First-principles data

[WC] AuAgIn₄ in P4/mmm: DOS within ~0.4 eV of E_F = 0.341 states/eV per atom